Computed values

compound & symmetry & method & remark & theoretical electron–hole binding energy counted in the optical gap E_opt [eV] \\
\hline
InAl2N3 & Cmc21 & the Wannier-Mott model (on r²SCAN's masses and permittivity) & by the Wannier-Mott model & 0.10 \\
La2BiInO7 & P4122 & the Wannier-Mott model (on r²SCAN's masses and permittivity) & by the Wannier-Mott model & 0.19 \\
Mg9HgAl4Se16 & C2 & the Wannier-Mott model (on r²SCAN's masses and permittivity) & by the Wannier-Mott model & 0.11 \\